Computed values

mBJ gives scandium indium oxide (ScInO₃) in R32, no. 155 (ε_biax = +1% in the (0001) plane) a direction-averaged hole mass mh (harmonic mean) of 1.701 m₀.

DFT-PBEsol gives Ga3Al5N8 in Cm (-1.5% biaxial strain in the (001) plane, other dimensions held) a direction-averaged hole mass mh (harmonic mean) of 0.649 m₀, a strain energy of 7.544 meV/atom and a mean in-plane stress (negative in compression) of -7.487 GPa.

MS2 predicts that Al₃PAsSb in P3m1, no. 156 has a direction-averaged hole mass mh (harmonic mean) of 0.288 m₀.

DFT (LDA) predicts that Be₄I₅Br₃ in P1, no. 1 (ε_biax = -1% in the (001) plane) has a direction-averaged hole mass mh (harmonic mean) of 2.925 m₀.

DFT-r2SCAN predicts that LiPb2O6I in Fm-3m (remark: doubtful) has a direction-averaged hole mass mh (harmonic mean) of 1.732 m₀.

PBE+U predicts that strontium hafnium titanium oxide (Sr₂HfTiO₆) in P4/mmm, no. 123 (uniaxial strain ε = +1% along [100]) (remark: doubtful) has a direction-averaged hole mass mh (harmonic mean) of 1.238 m₀.

DFT (LDA) gives TiF₂Cl₂ in Cmmm, no. 65 (ε_biax = -1% in the (010) plane) (remark: doubtful) a direction-averaged hole mass mh (harmonic mean) of 1.405 m₀.

PBEsol+D3 gives As5P3O12 in P1 (remark: doubtful) a direction-averaged hole mass mh (harmonic mean) of 4.045 m₀.

DFT-PBEsol gives cadmium zinc telluride (CdZn₃Te₄) in P3m1, no. 156 (+2.4% biaxial strain in (0001), no Poisson relaxation) a direction-averaged hole mass mh (harmonic mean) of 0.199 m₀, a strain energy of 10.34 meV/atom and a mean in-plane stress (negative in compression) of 2.355 GPa.

rev-vdW-DF2 predicts that Hf₃SSe₅ in R3, no. 146 (ε_biax = +0.5% in the (0001) plane) has a direction-averaged hole mass mh (harmonic mean) of 0.511 m₀, a strain energy of 0.478 meV/atom and a mean in-plane stress (negative in compression) of 0.694 GPa.

DFT-r2SCAN gives Y₂Sc₂AlInN₆ in P2/m, no. 10 (ε_biax = -1.5% in the (001) plane) (remark: doubtful) a direction-averaged hole mass mh (harmonic mean) of 0.486 m₀.

DFT-r2SCAN predicts that Na₂GeS₃ in Cmc2₁, no. 36 (lattice parameters set to Ag₂GeS₃ values) (remark: doubtful) has a direction-averaged hole mass mh (harmonic mean) of 1.844 m₀.